First-principles data

rVV10 predicts that ZrHf2S2Se4 in C2 has a heat of formation of -1.4 eV per atom.

PET-OMat-S (machine-learned potential) gives tetragonal SrNiGe3 in I4mm a heat of formation of -0.5 eV per atom.

PBEsol gives orthorhombic Cs3TaTe2Po2 in Fmm2 a heat of formation of -0.7 eV per atom.

BLYP gives tetragonal Y6Pd2LiAg3 in I4mm (remark: doubtful: it includes the strain energy of another functional's geometry) a heat of formation of -0.5 eV per atom.

r2SCAN gives rhombohedral LiIrS2 in R-3m a heat of formation of -0.8 eV per atom.

LDA predicts that trigonal Ti6Ga2N in P-3m1 (remark: doubtful: it includes the strain energy of another functional's geometry) has a heat of formation of -0.8 eV per atom.

SCAN predicts that trigonal In2Al2PSb3 in P3m1 (remark: doubtful: it includes the strain energy of another functional's geometry) has a heat of formation of -0.2 eV per atom.

r2SCAN gives orthorhombic LaYTe2N6 in Amm2 a heat of formation of 0.0 eV per atom.

optB86b-vdW predicts that YHAt2 in P63/mmc (remark: doubtful: it includes the strain energy of another functional's geometry) has a heat of formation of -1.2 eV per atom.

PBEsol predicts that tetragonal Nb3Ru4Cu in I4/mmm has a heat of formation of -0.2 eV per atom.

PBEsol gives KTlAgTaSe4 in I222 a heat of formation of -0.6 eV per atom.

PBEsol gives monoclinic Fr2Li3I5 in C2/m a heat of formation of -1.5 eV per atom.

PBEsol predicts that tetragonal La5YIn2N2 in I4/mmm has a heat of formation of -0.9 eV per atom.

r2SCAN gives tetragonal LaGa6Pd in P4/mmm a heat of formation of -0.6 eV per atom.

HSE06 gives CaAg2GeSi in I4mm (remark: doubtful: it includes the strain energy of another functional's geometry) a heat of formation of -0.3 eV per atom.

PET-MAD-S 1.6 (machine-learned potential) predicts that trigonal BaMgCu2P2 in P-3m1 has a heat of formation of -0.7 eV per atom.

mBEEF predicts that cubic LaYAgZn in F-43m has a heat of formation of -0.4 eV per atom.

r2SCAN+rVV10 gives monoclinic Fe2Pt3Co in C2/m a heat of formation of -0.3 eV per atom.

r2SCAN+D3(BJ) predicts that KHCl2 in R-3m has a heat of formation of -1.4 eV per atom.

HSE06 gives Ba2PdPtGe6 in Amm2 a heat of formation of -0.7 eV per atom.

PBEsol gives cubic Mg7ZnSn4 in P-43m a heat of formation of -0.2 eV per atom.

SevenNet-l3i5 (machine-learned potential) gives ZrPd2O6 in P-31m a heat of formation of -1.3 eV per atom.

PET-OMAD-S (machine-learned potential) gives orthorhombic Cu2HgSnSe2Te2 in Fmm2 a heat of formation of -0.2 eV per atom.

SG4 predicts that orthorhombic W2VSi2Ge in Cmmm has a heat of formation of 0.0 eV per atom.